Calculations on macedonite (PbTiO3) ((110) biaxial strain, ε = -0.8%) with mBJ yield a hole mass (harmonic mean over directions) of 0.569 m_e. Calculations on orthorhombic Ga2PAs (No. 26) (+1.2% strain applied along the [010] axis) with GGA-PBE yield an energy relative to the unstrained cell of 1.077 meV/atom and a uniaxial stress, positive in tension of 1.412 GPa. Calculations on trigonal Co2PtSi6 (No. 164) with MACE-MPA-0 (machine-learned potential) yield a formation energy of -0.5 eV per atom. With rev-vdW-DF2, we obtain for a freestanding sheet of BN (in-plane ε_xx = ε_yy = +2%) (remark: without LO-TO splitting) a highest zone-center phonon frequency of 1236 cm⁻¹. Calculations on tetragonal LuSiGeNbO8 (No. 119) with WC yield a computed band gap of 2.9 eV. With GGA-PBEsol, we obtain for orthorhombic Hf3V2N5 (No. 71) (in the unit cell of Hf3Zr2N5) a density of states within about 0.2 eV of the Fermi level of 0.552 states/eV per atom. Calculations on a freestanding sheet of SnSSe with DFT-LDA yield a mean electron effective mass of 0.34 electron masses. With GGA-PBEsol, we obtain for tetragonal SnPbGe2 (No. 115) (uniaxial [001] strain of -3%, laterally clamped) a density of states at the Fermi level of 0.098 states/eV per atom, an energy relative to the unstrained cell of 6.535 meV/atom and a uniaxial stress, positive in tension of -2.248 GPa.